First-principles data

Calculations on the reaction Ru(tmm)(CO)3 → Ru(tmm)(CO)2* + CO (Ru(tmm)(CO)3 = tricarbonyl(trimethylenemethane)ruthenium) at a full inhibitor layer of butylphosphonic acid (bound by BuPO3H2 → PC4H10O3* + H*; 2.8 per nm²), less one molecule per cell, on wurtzite CoO(0001) with 5.7 bridging OH per nm² (a model of native cobalt oxide) (simulation cell cross-section 1.40 nm²) with optB88-vdW//r²SCAN+rVV10 (remark: not checked against measurements; a product has no bond to the surface, and might desorb; this method nearly closes the oxide's gap) yield a reaction energy to the adsorbed products, relative to the separated reactants of -0.33 eV.
With optB88-vdW//r²SCAN+rVV10, we obtain for pentakis(dimethylamido)tantalum adsorbed on a full inhibitor layer of bis(dimethylamino)dimethylsilane (bound by SiMe2(NMe2)2 → SiC4H12N* + C2H6N*; 1.3 per nm²) on bare TaN(100), cubic phase, distorted (simulation cell cross-section 1.54 nm²) (remark: not checked against measurements; its electronic state is in doubt; the ideal slab's distortion is peculiar to this cell) an adsorption energy of the intact molecule, negative when bound of -1.10 eV.
Calculations on the reaction HfCp(NMe2)3 → Hf(C5H5)(NMe2)2* + NMe2* (HfCp(NMe2)3 = (cyclopentadienyl)tris(dimethylamido)hafnium) on hydroxylated w-ZnO(0001) with 5.6 bridging OH nm⁻² (simulation cell cross-section 1.08 nm²) with optB88-vdW//r²SCAN+rVV10 (remark: r2SCAN+rVV10 missed its lab check on barriers; the polar slab has an unscreened field; the saddle may be that of another motion) yield an energy of the transition state with respect to the separated reactants of -1.54 eV.
With HSE06-D3(BJ)//r²SCAN+rVV10, we obtain for the reaction Ru(EtCp)* + H2 → RuH* + EtCpH on a-Al2O3/O-Ru(EtCp)* with 7.2 OH nm⁻², formed via O-H* + Ru(EtCp)(NC4H4) → O-Ru(EtCp)* + pyrrole (simulation cell cross-section 1.11 nm²) (remark: not checked against measurements; from a constrained structure, not a true saddle; one patch of a glass that a learned potential made; the precursor's own reaction is doubtful; the reference surface relaxed to a lower form; the slab has a lower form) an activation barrier from the adsorbed state of 0.90 eV and an energy of the transition state with respect to the separated reactants of 0.62 eV.
Calculations on the reaction C2H5S* → C2H4 + SH* at a full inhibitor layer of diethyl disulfide (bound by Et2S2 → 2 C2H5S*; 2.5 per nm²) on bare Ru(0001) (1.57 nm² cell) with rev-vdW-DF2//r²SCAN+rVV10 (remark: r2SCAN+rVV10 missed its lab check on layers' densities and losses; a higher saddle may lie on the way; the saddle may be that of another motion) yield an activation energy of 1.50 eV.
With transition-state theory on HSE06-D3(BJ)//r²SCAN+rVV10, we obtain for the reaction Ru(tmm)(CO)3 → Ru(tmm)(CO)2* + CO (Ru(tmm)(CO)3 = tricarbonyl(trimethylenemethane)ruthenium) at a full inhibitor layer of 1,3-diisopropylimidazol-2-ylidene (bound by IiPr + H* → C9H17N2*; 0.7 per nm²) on amorphous SiO2 with 4.1 OH per nm² (1.45 nm² cell, gas at 10 Pa) (remark: not checked against measurements; an unconfirmed saddle; one patch of a glass that a learned potential made; the slab has a lower form; with estimated vibrations) a common logarithm of the forward reaction rate coefficient (per second, from the adsorbed state) at 250 °C of -5.1.
With rev-vdW-DF2//r²SCAN+rVV10, we obtain for the reaction C6H17N2Si* → CH2* + C5H15N2Si* at a full inhibitor layer of bis(dimethylamino)dimethylsilane (bound by SiMe2(NMe2)2 → SiC6H17N2* + ½ H2; 1.2 per nm²) on pristine Pt(111) (simulation cell cross-section 1.67 nm²) (remark: r2SCAN+rVV10 missed its lab check on layers' densities and losses) an activation energy of 1.19 eV.
With r²SCAN+rVV10, we obtain for the reaction C2F3O* + H2 → C2HF3O + H* at a full inhibitor layer of CF3COOH (bound by CF3COOH → C2OF3* + O* + ½ H2; 3.4 per nm²) on pristine W(110) (simulation cell cross-section 1.48 nm²) (remark: this method missed its lab check on layers' densities and losses) an activation barrier from the adsorbed state of 0.03 eV, an energy of the transition state with respect to the separated reactants of -0.10 eV, a greatest barrier out of a local minimum on the reaction path of 1.13 eV, a reaction energy to the adsorbed products, relative to the separated reactants of -0.53 eV, a reaction energy from the separated reactants to the separated products of 1.81 eV and a by-product desorption energy of 2.34 eV.
With r²SCAN+rVV10, we obtain for the reaction RuCp2 → C10H9Ru* + H* (by C-H scission, and then H2O leaves to the gas, taking the surface's OH with it; RuCp2 = bis(cyclopentadienyl)ruthenium) on amorphous MoO3 with 4.1 OH/nm² (model of the native oxide on Mo) (simulation cell cross-section 1.46 nm²) (remark: not checked against measurements; a structure isn't fully relaxed; one patch of a glass that a learned potential made; the path was followed in a higher electronic state) a reaction energy to the adsorbed products, relative to the separated reactants of -1.22 eV and a by-product desorption energy of 1.85 eV.
With transition-state theory on optB88-vdW//r²SCAN+rVV10 (no better than guessing on published processes), we obtain for the initial uptake of tricarbonyl(trimethylenemethane)ruthenium with no inhibitor on clean (111) surface of rhodium in comparison with amorphous SiO2 bearing 4.1 OH per square nanometer (under 10 Pa of precursor) (remark: r2SCAN+rVV10 missed its lab check on sticking probabilities; first steps on ideal surfaces, not a film's selectivity; one patch of a glass that a learned potential made; the reference surface relaxed to a lower form; the slab has a lower form; this approach missed its lab check on selectivity; uptake on Rh(111) may be too high) a log10[uptake rate on Rh(111) / uptake rate on SiO2] at 150 °C of 4.6.
With r²SCAN+rVV10, we obtain for bis(ethylcyclopentadienyl)ruthenium adsorbed on a full inhibitor layer of octylphosphonic acid (bound by OctPO3H2 + NH2* → PC8H18O3* + NH3; 4.3 per nm²), less one molecule per cell, on amorphous Si3N4 with 4.3×10¹⁴ cm⁻² NH2 and 4.3×10¹⁴ cm⁻² NH (simulation cell cross-section 1.16 nm²) (remark: one patch of a glass that a learned potential made; the reference layer relaxed to a lower form; the slab has a lower form) a minimum molecule–inhibitor H–H distance of 2.28 Å, a height of the precursor's Ru relative to the undisturbed layer's topmost non-H atom of 2.0 Å and a Bader net charge of the adsorbate of 0.01 e.
With ωB97M-V//r²SCAN+rVV10, we obtain for the reaction O-H* + Hf(NMe2)4 → O-Hf(NMe2)3* + HNMe2 (Hf(NMe2)4 = tetrakis(dimethylamido)hafnium) at a full inhibitor layer of butyl(dimethylamino)dimethylsilane (bound by SiMe2(nBu)(NMe2) + H* → SiC6H15* + C2H7N; 2.5 per nm²) on a-HfO2 (6.7 OH/nm²) (simulation cell cross-section 1.19 nm²) (remark: not checked against measurements; a surface atom is drawn up, over an unknown barrier; one patch of a glass that a learned potential made) a reaction energy to the adsorbed products, relative to the separated reactants of 0.97 eV.
With r²SCAN+rVV10, we obtain for H2 adsorbed on monoclinic ZrO2(-111) terminated by 4.5 bridging OH per nm² and carrying the product of the step O-H* + MoO2Br2 → O-MoO2Br* + HBr (simulation cell cross-section 1.33 nm²) (remark: not checked against measurements) an adsorption energy of the intact molecule, negative when bound of -0.19 eV.
With r²SCAN+rVV10, we obtain for the reaction HfI4 → HfI3* + I* at a full inhibitor layer of butylphosphonic acid (bound by BuPO3H2 → PC4H10O3* + ½ H2; 5.4 per nm²) on bare Cu(111) (1.48 nm² cell) (remark: not checked against measurements; a product has no bond to the surface, and might desorb; a surface atom is drawn up, over an unknown barrier; includes a rearrangement of the surface; the inhibitors move aside, over an unknown barrier) a reaction energy to the adsorbed products, relative to the separated reactants of -0.28 eV.
With transition-state theory on r²SCAN+rVV10, we obtain for the reaction [C8H17O3P]H* + MoCl5 → [C8H17O3P]MoCl4* + HCl at a full inhibitor layer of octylphosphonic acid (bound by OctPO3H2 → PC8H18O3* + ½ H2; 5.9 per nm²) on pristine Mo(110) (in-plane cell area 1.54 nm², pressure of the gas 10 Pa) (remark: not checked against measurements; from a constrained structure, not a true saddle; the adsorbed precursor is ionized, so this holds only at about one per cell; the final products' energy is unknown; with estimated vibrations) a log10(r_net / s⁻¹) per site at 250 °C, competing reactions neglected of -64.7, a log10(r_net / s⁻¹) per site at 400 °C, competing reactions neglected of -50.6 and a log10(r_net / s⁻¹) per site at 550 °C, competing reactions neglected of -41.5.
With transition-state theory on rev-vdW-DF2//r²SCAN+rVV10, we obtain for MoCl5 adsorbed on a full inhibitor layer of aniline (bound by aniline + OH* → C6H6N* + H2O; 3.3 per nm²) on hydroxyl-covered hexagonal La2O3(0001) (OH coverage 10.0 nm⁻²) (simulation cell cross-section 1.20 nm²) (remark: not checked against measurements; the adsorbed precursor is ionized, so this holds only at about one per cell; the slab has a lower form; the surface has many forms, and lower ones may exist; with estimated vibrations) a molecular desorption activation energy from the local Arrhenius slope at 400 °C of 0.67 eV, a base-10 logarithm of the rate constant for desorption of the intact molecule in s⁻¹ at 250 °C of 10.1, a base-10 logarithm of the rate constant for desorption of the intact molecule in s⁻¹ at 400 °C of 11.5 and a base-10 logarithm of the rate constant for desorption of the intact molecule in s⁻¹ at 550 °C of 12.4.
With r²SCAN+rVV10, we obtain for the reaction SiH3(NSi2H6) → SiH2(NSi2H6)* + H* at a full inhibitor layer of aniline (bound by aniline → C6H6N* + ½ H2; 4.5 per nm²) on clean (100)-oriented TiN surface (simulation cell cross-section 1.78 nm²) an atoms-in-molecules (AIM) charge of the reacting Si atom at the transition state of 3.06 e and an atoms-in-molecules (AIM) charge of the reacting H atom at the transition state of -0.44 e.
With transition-state theory on rev-vdW-DF2//r²SCAN+rVV10, we obtain for the reaction Ru(dmbd)(CO)3 → C9H9O3Ru* + H* (by C-H scission; Ru(dmbd)(CO)3 = tricarbonyl(2,3-dimethylbutadiene)ruthenium) on bare NiAl(110) (0.92 nm² cell, gas at 10 Pa) (remark: this method missed its lab check on sticking probabilities; assumes that the H is carried off; other bonds change too; the adsorbed molecule has a nearly broken bond; with estimated vibrations) a log10(r_net / s⁻¹) per site at 150 °C, competing reactions neglected of -1.1, a log10(r_net / s⁻¹) per site at 250 °C, competing reactions neglected of -1.6, a log10(r_net / s⁻¹) per site at 350 °C, competing reactions neglected of -1.9 and a log10(r_net / s⁻¹) per site at 450 °C, competing reactions neglected of -2.1.
Calculations on the initial uptake of tris(acetylacetonato)ruthenium with no inhibitor on bare C54-TiSi2(001) versus amorphous Si3N4 with 4.3 NH2 and 4.3 NH per nm² (under 10 Pa of precursor) with transition-state theory on rev-vdW-DF2//r²SCAN+rVV10 (no better than guessing on published processes) (remark: this method missed its lab check on sticking probabilities; first steps on ideal surfaces, not a film's selectivity; one patch of a glass that a learned potential made; the slab has a lower form; this approach missed its lab check on selectivity; uptake on TiSi2(001) may be too high) yield a decimal log of the ratio of uptake rates on TiSi2(001) and on Si3N4 at 150 °C of 16, a decimal log of the ratio of uptake rates on TiSi2(001) and on Si3N4 at 250 °C of 14.4 and a decimal log of the ratio of uptake rates on TiSi2(001) and on Si3N4 at 350 °C of 13.3.
Calculations on the reaction MoO2Cl2 → MoO2Cl* + Cl* on bare W-terminated (0001) surface of WC (simulation cell cross-section 0.88 nm²) with RPBE//r²SCAN+rVV10 (remark: not checked against measurements) yield a reaction energy before product desorption, relative to the separated reactants, with the surface annealed of -3.35 eV.
With transition-state theory on optB88-vdW//r²SCAN+rVV10, we obtain for (benzene)(1,3-cyclohexadiene)ruthenium adsorbed on clean (001) surface of C54-TiSi2 (simulation cell cross-section 1.57 nm²) (remark: not checked against measurements; the adsorbed molecule has a nearly broken bond; the slab has a lower form) a molecular desorption activation energy from the local Arrhenius slope at 250 °C of 3.07 eV, a base-10 logarithm of the rate constant for desorption of the intact molecule in s⁻¹ at 150 °C of -17.5, a base-10 logarithm of the rate constant for desorption of the intact molecule in s⁻¹ at 250 °C of -10.5, a base-10 logarithm of the rate constant for desorption of the intact molecule in s⁻¹ at 350 °C of -5.8 and a base-10 logarithm of the rate constant for desorption of the intact molecule in s⁻¹ at 450 °C of -2.4.
Calculations on the reaction PH2(tBu) → PH(tBu)* + H* (PH2(tBu) = (tert-butyl)phosphine) on Si0.5Ge0.5(100)-(2×1), with one H on each dimer atom (1.22 nm² cell, gas at 10 Pa) with transition-state theory on rev-vdW-DF2//r²SCAN+rVV10 (remark: this method missed its lab check on sticking probabilities; one random arrangement of the alloy) yield an Arrhenius activation energy E_a with the adsorbed state as initial state, T = 250 °C of 0.79 eV, a common logarithm of the forward reaction rate coefficient (per second, from the adsorbed state) at 250 °C of 4.4, a log10 of the rate constant of the reverse reaction in s⁻¹ at 250 °C of 4.9 and a log10 of the one-way (forward) rate per site in s⁻¹ at 250 °C, with no reverse reaction of -5.1.
With rev-vdW-DF2//r²SCAN+rVV10, we obtain for the reaction O-H* + CoCp2 → O-Co(C5H5)* + CpH (CoCp2 = bis(cyclopentadienyl)cobalt) on amorphous-like RuO2 layer on Ru(0001) with 3.8 surface OH per nm² (modelling Ru's native oxide) (simulation cell cross-section 1.57 nm²) (remark: r2SCAN+rVV10 missed its lab check on barriers; crowded by its periodic images; its electronic state is in doubt; one patch of a glass that a learned potential made; the adsorbed molecule is an ion) an activation barrier from the adsorbed state of 2.12 eV.
With r²SCAN+rVV10, we obtain for MoOCl4 adsorbed on dimerized Si(100)-(2×1) surface saturated with one H atom per dimer atom (simulation cell cross-section 1.18 nm²) (remark: an electron probably moves on adsorption) an adsorption entropy ΔS_ads at 250 °C and 1 bar, harmonic approximation of -166 J/(mol K).
With transition-state theory on optB88-vdW//r²SCAN+rVV10, we obtain for the reaction Ru(tmm)(CO)3 → Ru(tmm)(CO)3* (between the inhibitors; Ru(tmm)(CO)3 = tricarbonyl(trimethylenemethane)ruthenium) at a full inhibitor layer of trimethoxy(propyl)silane (bound by Si(nPr)(OMe)3 → SiC6H15O3* + ½ H2; 1.4 per nm²) on pristine Co(0001) (in-plane cell area 1.47 nm², pressure of the gas 10 Pa) (remark: not checked against measurements; from a constrained structure, not a true saddle; the top may be a constrained point on the way into the layer; with estimated vibrations) a common logarithm of the forward reaction rate coefficient (per second, from the adsorbed state) at 250 °C of 7.6.
Calculations on TiCl4 adsorbed on a full inhibitor layer of (dimethylamino)trimethylsilane (bound by SiMe3(NMe2) + H* → SiC3H9* + C2H7N; 3.4 per nm²), less one molecule per cell, on a-TiO2 (4.1 OH/nm²) (simulation cell cross-section 1.46 nm²) with transition-state theory on optB88-vdW//r²SCAN+rVV10 (remark: not checked against measurements; it binds more strongly between the inhibitors; one patch of a glass that a learned potential made; rates may be too high at low temperature; with estimated vibrations) yield a molecular desorption activation energy from the local Arrhenius slope at 250 °C of 0.95 eV, a base-10 logarithm of the rate constant for desorption of the intact molecule in s⁻¹ at 150 °C of 6.8, a base-10 logarithm of the rate constant for desorption of the intact molecule in s⁻¹ at 250 °C of 8.9 and a base-10 logarithm of the rate constant for desorption of the intact molecule in s⁻¹ at 350 °C of 10.4.